Relaxed structures from a DFT study of these cases, among others:
- the reaction HCl(g) → HCl(surface, split or whole) on initially bare Si(100), with buckled dimers (p(2×2)), after adsorbing 0.8 HCl per nm²
- the removal of one surface atom as SiCl(g) on initially bare Si(100), with buckled dimers (p(2×2)), after adsorbing 0.8 HCl per nm²
- the removal of one surface atom as Si(g) on bare Si(100), with buckled dimers (p(2×2))
- the reaction HCl(g) → HCl(surface, split or whole) on initially bare Si(100), with buckled dimers (p(2×2)), after adsorbing 1.7 HCl per nm²
- the removal of one surface atom as SiCl(g) on initially bare Si(100), with buckled dimers (p(2×2)), after adsorbing 1.7 HCl per nm²
- the removal of one surface atom as SiCl2(g) on initially bare Si(100), with buckled dimers (p(2×2)), after adsorbing 1.7 HCl per nm²
- the reaction HCl(g) → HCl(surface, split or whole) on initially bare Si(100), with buckled dimers (p(2×2)), after adsorbing 3.4 HCl per nm²
- the removal of one surface atom as SiCl(g) on initially bare Si(100), with buckled dimers (p(2×2)), after adsorbing 3.4 HCl per nm²

They can include metastable forms and reference structures, such as a clean host or a free molecule. Learned potentials proposed many of the starting structures, and made any amorphous part.

The surface at one coverage (ClH17Si56), relaxed in r2SCAN+rVV10 with the first 32 atoms held:
74
Lattice="10.8715 0 0 0 10.8715 0 0 0 29" pbc="T T F"
H 0.814 0.797 2.007
H 6.227 0.815 2
H 1.92 1.904 2.007
H 7.338 1.927 2
H 3.515 3.532 2.007
H 8.969 3.509 2
H 4.622 4.638 2.007
H 10.08 4.62 2
H 6.25 6.233 2.007
H 0.791 6.251 2
H 7.356 7.339 2.007
H 1.903 7.362 2
H 3.533 8.945 2
H 8.951 8.968 2.007
H 4.644 10.056 2
H 10.057 10.074 2.007
Si 0 0 2.929
Si 5.436 0 2.929
Si 2.718 2.718 2.929
Si 8.154 2.718 2.929
Si 0 5.436 2.929
Si 5.436 5.436 2.929
Si 2.718 8.154 2.929
Si 8.154 8.154 2.929
Si 4.077 1.359 4.287
Si 9.513 1.359 4.287
Si 1.359 4.077 4.287
Si 6.795 4.077 4.287
Si 4.077 6.795 4.287
Si 9.513 6.795 4.287
Si 1.359 9.513 4.287
Si 6.795 9.513 4.287
Si 8.143 0.01 5.646
Si 5.473 2.676 5.646
Si 10.828 2.762 5.638
Si 2.708 5.446 5.646
Si 8.162 5.428 5.647
Si 0.042 8.116 5.646
Si 5.39 8.199 5.642
Si 2.736 10.853 5.641
Si 1.343 1.376 6.885
Si 4.091 4.056 6.916
Si 6.77 6.82 6.905
Si 9.535 9.5 6.915
Si 6.808 1.334 7.094
Si 9.494 4.095 7.095
Si 1.383 6.782 7.094
Si 4.062 9.527 7.107
Si 2.728 2.685 8.221
Si 5.437 5.437 8.239
Si 8.153 8.154 8.236
Si 0.034 10.862 8.22
Si 5.44 -0.001 8.516
Si 8.142 2.721 8.493
Si 10.868 5.447 8.493
Si 2.718 8.15 8.516
Si 9.614 1.309 9.719
Si 1.407 3.975 9.719
Si 4.041 1.481 9.75
Si 6.648 4.073 9.768
Si 4.234 6.801 9.778
Si 9.514 6.942 9.765
Si 6.788 9.354 9.777
Si 1.235 9.548 9.75
Si 3.476 4.723 10.498
Si 7.456 6.131 10.503
Si 8.867 10.111 10.498
Si 2.256 0.461 10.908
Si 0.553 2.164 10.964
Si 5.003 3.12 11.195
Si 5.886 7.703 11.233
Si 10.468 8.584 11.196
H 0.175 2.543 12.355
Cl 2.785 10.803 12.846

The surface at one coverage (Cl2H18Si56), relaxed in r2SCAN+rVV10 with the first 32 atoms held:
76
Lattice="10.8715 0 0 0 10.8715 0 0 0 29" pbc="T T F"
H 0.814 0.797 2.007
H 6.227 0.815 2
H 1.92 1.904 2.007
H 7.338 1.927 2
H 3.515 3.532 2.007
H 8.969 3.509 2
H 4.622 4.638 2.007
H 10.08 4.62 2
H 6.25 6.233 2.007
H 0.791 6.251 2
H 7.356 7.339 2.007
H 1.903 7.362 2
H 3.533 8.945 2
H 8.951 8.968 2.007
H 4.644 10.056 2
H 10.057 10.074 2.007
Si 0 0 2.929
Si 5.436 0 2.929
Si 2.718 2.718 2.929
Si 8.154 2.718 2.929
Si 0 5.436 2.929
Si 5.436 5.436 2.929
Si 2.718 8.154 2.929
Si 8.154 8.154 2.929
Si 4.077 1.359 4.287
Si 9.513 1.359 4.287
Si 1.359 4.077 4.287
Si 6.795 4.077 4.287
Si 4.077 6.795 4.287
Si 9.513 6.795 4.287
Si 1.359 9.513 4.287
Si 6.795 9.513 4.287
Si 8.134 0.018 5.643
Si 5.475 2.683 5.645
Si 10.833 2.753 5.646
Si 2.709 5.445 5.646
Si 8.175 5.415 5.643
Si 0.031 8.115 5.641
Si 5.402 8.193 5.641
Si 2.728 10.864 5.648
Si 1.339 1.374 6.922
Si 4.101 4.066 6.921
Si 6.793 6.811 6.897
Si 9.515 9.495 6.903
Si 6.811 1.355 7.098
Si 9.496 4.079 7.102
Si 1.365 6.774 7.083
Si 4.069 9.535 7.088
Si 10.838 0.011 8.226
Si 5.475 5.429 8.227
Si 8.15 8.15 8.227
Si 2.721 2.721 8.252
Si 5.43 0.014 8.499
Si 8.156 2.71 8.523
Si 0.008 5.425 8.499
Si 2.709 8.158 8.466
Si 4.161 6.746 9.705
Si 9.446 6.874 9.719
Si 6.875 9.448 9.72
Si 1.254 9.56 9.717
Si 9.63 1.302 9.764
Si 4.089 1.515 9.786
Si 1.349 3.924 9.786
Si 6.673 4.111 9.757
Si 2.011 0.75 10.501
Si 3.426 4.682 10.506
Si 7.661 5.911 10.912
Si 5.969 7.635 10.919
Si 10.332 8.672 10.965
Si 8.647 10.388 10.956
Si 0.404 2.268 11.197
Si 5.034 3.164 11.209
H 10.745 8.286 12.344
H 8.257 10.738 12.351
Cl 8.191 5.452 12.863
Cl 5.44 8.144 12.859

The surface at one coverage (Cl4H20Si56), relaxed in r2SCAN+rVV10 with the first 32 atoms held:
80
Lattice="10.8715 0 0 0 10.8715 0 0 0 29" pbc="T T F"
H 0.814 0.797 2.007
H 6.227 0.815 2
H 1.92 1.904 2.007
H 7.338 1.927 2
H 3.515 3.532 2.007
H 8.969 3.509 2
H 4.622 4.638 2.007
H 10.08 4.62 2
H 6.25 6.233 2.007
H 0.791 6.251 2
H 7.356 7.339 2.007
H 1.903 7.362 2
H 3.533 8.945 2
H 8.951 8.968 2.007
H 4.644 10.056 2
H 10.057 10.074 2.007
Si 0 0 2.929
Si 5.436 0 2.929
Si 2.718 2.718 2.929
Si 8.154 2.718 2.929
Si 0 5.436 2.929
Si 5.436 5.436 2.929
Si 2.718 8.154 2.929
Si 8.154 8.154 2.929
Si 4.077 1.359 4.287
Si 9.513 1.359 4.287
Si 1.359 4.077 4.287
Si 6.795 4.077 4.287
Si 4.077 6.795 4.287
Si 9.513 6.795 4.287
Si 1.359 9.513 4.287
Si 6.795 9.513 4.287
Si 8.132 0.022 5.645
Si 5.462 2.692 5.645
Si 10.848 2.742 5.643
Si 8.173 5.417 5.644
Si 2.696 5.458 5.645
Si 0.026 8.128 5.645
Si 5.412 8.177 5.643
Si 2.737 10.853 5.644
Si 1.357 1.361 6.923
Si 4.079 4.075 6.916
Si 6.793 6.797 6.923
Si 9.514 9.511 6.916
Si 6.796 1.357 7.087
Si 9.511 4.078 7.076
Si 1.36 6.793 7.087
Si 4.076 9.515 7.076
Si 2.722 2.722 8.237
Si 5.432 5.432 8.236
Si 8.157 8.158 8.236
Si 10.868 10.868 8.236
Si 8.158 2.722 8.48
Si 10.866 5.431 8.479
Si 2.723 8.159 8.479
Si 5.431 10.867 8.48
Si 9.593 1.296 9.724
Si 3.997 1.421 9.724
Si 1.421 3.997 9.725
Si 6.732 4.157 9.724
Si 4.156 6.732 9.724
Si 9.432 6.857 9.724
Si 6.857 9.432 9.725
Si 1.296 9.593 9.724
Si 4.93 3.223 10.915
Si 3.22 4.934 10.917
Si 10.369 8.656 10.916
Si 8.659 10.366 10.917
Si 2.212 0.505 10.964
Si 0.509 2.209 10.962
Si 7.646 5.943 10.962
Si 5.942 7.645 10.963
H 2.598 0.12 12.349
H 0.124 2.592 12.349
H 8.03 5.557 12.349
H 5.557 8.031 12.349
Cl 5.421 2.733 12.866
Cl 2.742 5.413 12.874
Cl 10.857 8.168 12.87
Cl 8.169 10.857 12.867

The surface at one coverage (Cl6H22Si56), relaxed in r2SCAN+rVV10 with the first 32 atoms held:
84
Lattice="10.8715 0 0 0 10.8715 0 0 0 29" pbc="T T F"
H 0.814 0.797 2.007
H 6.227 0.815 2
H 1.92 1.904 2.007
H 7.338 1.927 2
H 3.515 3.532 2.007
H 8.969 3.509 2
H 4.622 4.638 2.007
H 10.08 4.62 2
H 6.25 6.233 2.007
H 0.791 6.251 2
H 7.356 7.339 2.007
H 1.903 7.362 2
H 3.533 8.945 2
H 8.951 8.968 2.007
H 4.644 10.056 2
H 10.057 10.074 2.007
Si 0 0 2.929
Si 5.436 0 2.929
Si 2.718 2.718 2.929
Si 8.154 2.718 2.929
Si 0 5.436 2.929
Si 5.436 5.436 2.929
Si 2.718 8.154 2.929
Si 8.154 8.154 2.929
Si 4.077 1.359 4.287
Si 9.513 1.359 4.287
Si 1.359 4.077 4.287
Si 6.795 4.077 4.287
Si 4.077 6.795 4.287
Si 9.513 6.795 4.287
Si 1.359 9.513 4.287
Si 6.795 9.513 4.287
Si 8.149 0.013 5.644
Si 5.442 2.7 5.647
Si 10.864 2.737 5.647
Si 2.703 5.439 5.646
Si 8.157 5.423 5.644
Si 0.012 8.151 5.641
Si 5.423 8.157 5.641
Si 2.732 10.87 5.646
Si 1.385 1.389 6.969
Si 6.798 1.356 7.039
Si 4.051 4.048 6.969
Si 9.509 4.08 7.039
Si 1.355 6.798 7.029
Si 6.774 6.772 6.967
Si 4.08 9.51 7.028
Si 9.534 9.537 6.967
Si 0.042 0.039 8.303
Si 5.393 5.398 8.303
Si 8.154 8.154 8.258
Si 2.718 2.718 8.377
Si 8.153 2.718 8.418
Si 10.855 5.459 8.408
Si 2.718 8.154 8.399
Si 5.452 10.849 8.407
Si 4.062 1.34 9.732
Si 9.55 1.311 9.734
Si 1.374 4.095 9.733
Si 6.757 4.126 9.732
Si 4.105 6.764 9.71
Si 9.45 6.854 9.727
Si 1.33 9.543 9.71
Si 6.857 9.454 9.726
Si 7.64 5.951 10.942
Si 5.923 7.652 10.924
Si 10.382 8.658 10.924
Si 8.665 10.358 10.942
Si 5.681 2.466 11.004
Si 10.619 2.977 11.003
Si 2.649 5.535 11.071
Si 2.766 10.792 11.073
H 6.758 1.456 11.174
H 9.54 3.989 11.15
H 1.717 6.502 11.708
H 3.68 9.845 11.765
H 2.014 0.699 12.084
H 3.371 4.789 12.127
Cl 0.296 2.536 12.938
Cl 5.109 2.932 12.927
Cl 8.071 5.529 12.917
Cl 5.452 8.049 12.897
Cl 10.851 8.267 12.899
Cl 8.236 10.779 12.917

The surface at one coverage (Cl6H22Si56), relaxed in r2SCAN+rVV10 with the first 32 atoms held:
84
Lattice="10.8715 0 0 0 10.8715 0 0 0 29" pbc="T T F"
H 0.814 0.797 2.007
H 6.227 0.815 2
H 1.92 1.904 2.007
H 7.338 1.927 2
H 3.515 3.532 2.007
H 8.969 3.509 2
H 4.622 4.638 2.007
H 10.08 4.62 2
H 6.25 6.233 2.007
H 0.791 6.251 2
H 7.356 7.339 2.007
H 1.903 7.362 2
H 3.533 8.945 2
H 8.951 8.968 2.007
H 4.644 10.056 2
H 10.057 10.074 2.007
Si 0 0 2.929
Si 5.436 0 2.929
Si 2.718 2.718 2.929
Si 8.154 2.718 2.929
Si 0 5.436 2.929
Si 5.436 5.436 2.929
Si 2.718 8.154 2.929
Si 8.154 8.154 2.929
Si 4.077 1.359 4.287
Si 9.513 1.359 4.287
Si 1.359 4.077 4.287
Si 6.795 4.077 4.287
Si 4.077 6.795 4.287
Si 9.513 6.795 4.287
Si 1.359 9.513 4.287
Si 6.795 9.513 4.287
Si 8.13 0.022 5.642
Si 5.455 2.695 5.648
Si 10.865 2.734 5.647
Si 8.157 5.422 5.645
Si 2.697 5.456 5.648
Si 0.032 8.124 5.641
Si 5.418 8.165 5.646
Si 2.734 10.868 5.647
Si 4.072 4.075 6.934
Si 9.519 9.509 6.903
Si 1.385 1.384 6.966
Si 9.509 4.077 7.043
Si 6.77 6.776 6.961
Si 6.786 1.354 7.082
Si 1.367 6.794 7.089
Si 4.078 9.519 7.051
Si 8.16 8.158 8.229
Si 0.001 10.867 8.229
Si 2.754 2.749 8.32
Si 5.395 5.408 8.301
Si 8.166 2.723 8.446
Si 10.844 5.429 8.45
Si 2.73 8.187 8.463
Si 5.425 10.85 8.475
Si 9.549 1.256 9.699
Si 1.319 3.974 9.726
Si 6.758 4.137 9.725
Si 4.184 6.826 9.734
Si 9.438 6.862 9.709
Si 6.899 9.455 9.719
Si 1.293 9.595 9.721
Si 4.014 1.386 9.773
H 2.085 4.747 10.732
H 3.394 6.047 10.715
Si 0.439 2.167 10.918
Si 6.014 7.664 10.933
Si 10.37 8.654 10.918
Si 2.178 0.501 10.982
Si 7.679 5.926 10.958
Si 8.667 10.362 10.954
Si 5.478 2.698 11.063
H 6.424 1.807 11.791
H 8.064 5.557 12.347
H 2.461 0.137 12.395
H 8.322 10.726 12.356
Cl 4.431 3.767 12.499
Cl 10.744 2.727 12.835
Cl 0.024 8.108 12.85
Si 5.469 8.291 13.113
Cl 5.199 10.324 13.215
Cl 3.743 7.402 13.748
Cl 6.982 7.824 14.403

The surface at one coverage (Cl8H24Si56), relaxed in r2SCAN+rVV10 with the first 32 atoms held:
88
Lattice="10.8715 0 0 0 10.8715 0 0 0 29" pbc="T T F"
H 0.814 0.797 2.007
H 6.227 0.815 2
H 1.92 1.904 2.007
H 7.338 1.927 2
H 3.515 3.532 2.007
H 8.969 3.509 2
H 4.622 4.638 2.007
H 10.08 4.62 2
H 6.25 6.233 2.007
H 0.791 6.251 2
H 7.356 7.339 2.007
H 1.903 7.362 2
H 3.533 8.945 2
H 8.951 8.968 2.007
H 4.644 10.056 2
H 10.057 10.074 2.007
Si 0 0 2.929
Si 5.436 0 2.929
Si 2.718 2.718 2.929
Si 8.154 2.718 2.929
Si 0 5.436 2.929
Si 5.436 5.436 2.929
Si 2.718 8.154 2.929
Si 8.154 8.154 2.929
Si 4.077 1.359 4.287
Si 9.513 1.359 4.287
Si 1.359 4.077 4.287
Si 6.795 4.077 4.287
Si 4.077 6.795 4.287
Si 9.513 6.795 4.287
Si 1.359 9.513 4.287
Si 6.795 9.513 4.287
Si 5.439 2.715 5.64
Si 10.841 2.748 5.643
Si 8.175 5.414 5.642
Si 0.004 8.151 5.64
Si 5.405 8.183 5.643
Si 2.74 10.849 5.642
Si 2.722 5.432 5.65
Si 8.158 10.868 5.65
Si 1.355 1.363 6.908
Si 6.791 6.798 6.908
Si 6.795 1.363 7.004
Si 4.087 4.069 7
Si 1.359 6.799 7.004
Si 9.523 9.504 7
Si 9.508 4.081 7.086
Si 4.072 9.517 7.086
Si 0.042 0.036 8.291
Si 2.681 2.679 8.288
Si 5.477 5.473 8.291
Si 8.117 8.115 8.288
Si 5.458 0.048 8.421
Si 8.109 2.696 8.429
Si 0.022 5.484 8.422
Si 2.673 8.132 8.43
Si 9.496 1.264 9.693
Si 4.034 1.416 9.732
Si 1.439 4.088 9.689
Si 6.732 4.116 9.738
Si 4.06 6.699 9.694
Si 9.47 6.852 9.732
Si 6.874 9.524 9.688
Si 1.296 9.551 9.739
H 0.63 3.287 10.63
H 6.065 8.723 10.628
H 10.281 2.046 10.672
H 4.846 7.481 10.674
Si 3.22 4.918 10.931
Si 8.655 10.355 10.93
Si 4.932 3.211 10.96
Si 10.367 8.648 10.961
Si 8.293 5.294 11.052
Si 2.856 10.731 11.052
H 9.312 4.271 11.45
H 3.876 9.709 11.451
H 5.299 2.831 12.344
H 10.733 8.268 12.345
Cl 8.105 0.086 12.836
Cl 2.67 5.518 12.837
Si 2.195 0.56 13.186
Cl 0.849 2.095 13.228
Si 7.634 5.996 13.186
Cl 6.3 7.541 13.227
Cl 3.862 1.149 14.213
Cl 6.807 4.425 14.197
Cl 9.305 6.572 14.213
Cl 1.381 9.854 14.198

The surface at one coverage (Cl8H24Si56), relaxed in r2SCAN+rVV10 with the first 32 atoms held:
88
Lattice="10.8715 0 0 0 10.8715 0 0 0 29" pbc="T T F"
H 0.814 0.797 2.007
H 6.227 0.815 2
H 1.92 1.904 2.007
H 7.338 1.927 2
H 3.515 3.532 2.007
H 8.969 3.509 2
H 4.622 4.638 2.007
H 10.08 4.62 2
H 6.25 6.233 2.007
H 0.791 6.251 2
H 7.356 7.339 2.007
H 1.903 7.362 2
H 3.533 8.945 2
H 8.951 8.968 2.007
H 4.644 10.056 2
H 10.057 10.074 2.007
Si 0 0 2.929
Si 5.436 0 2.929
Si 2.718 2.718 2.929
Si 8.154 2.718 2.929
Si 0 5.436 2.929
Si 5.436 5.436 2.929
Si 2.718 8.154 2.929
Si 8.154 8.154 2.929
Si 4.077 1.359 4.287
Si 9.513 1.359 4.287
Si 1.359 4.077 4.287
Si 6.795 4.077 4.287
Si 4.077 6.795 4.287
Si 9.513 6.795 4.287
Si 1.359 9.513 4.287
Si 6.795 9.513 4.287
Si 2.717 0.013 5.647
Si 8.134 0.018 5.643
Si 5.465 2.682 5.647
Si 8.154 5.437 5.642
Si 2.692 5.454 5.642
Si 0.024 8.122 5.647
Si 5.425 8.169 5.644
Si 0.003 2.72 5.652
Si 4.07 4.063 6.91
Si 9.514 9.511 6.92
Si 1.376 1.375 7.015
Si 9.508 4.076 7.011
Si 6.797 6.811 6.976
Si 4.071 9.531 7.017
Si 6.802 1.346 7.09
Si 1.355 6.78 7.087
Si 5.401 5.408 8.242
Si 2.764 2.771 8.345
Si 8.175 8.193 8.297
Si 10.86 10.829 8.283
Si 8.195 2.733 8.431
Si 10.823 5.399 8.443
Si 2.736 8.192 8.414
Si 5.407 10.846 8.455
Si 9.616 1.331 9.708
Si 6.769 4.155 9.667
Si 4.15 6.786 9.655
Si 9.447 6.837 9.722
Si 6.769 9.402 9.744
Si 1.317 9.542 9.733
Si 4.037 1.39 9.774
Si 1.323 3.99 9.762
H 8.826 0.485 10.623
H 3.302 5.995 10.564
H 2.027 4.836 10.749
H 7.553 10.181 10.726
Si 7.64 5.931 10.932
Si 5.914 7.591 10.937
Si 2.234 0.455 10.97
Si 0.527 2.152 10.963
Si 5.446 2.805 11.028
Si 10.755 8.237 11.065
H 9.849 9.145 11.823
H 0.649 7.412 12.035
Cl 6.779 1.78 12.225
Cl 4.334 3.98 12.314
H 7.957 5.56 12.33
H 2.578 0.081 12.37
Si 5.191 7.982 13.132
Si 0.03 2.401 13.225
Cl 3.204 7.513 13.315
Cl 9.733 4.023 13.642
Cl 5.395 9.942 13.666
Cl 9.917 0.712 13.839
Cl 1.73 2.573 14.344
Cl 6.225 6.85 14.482
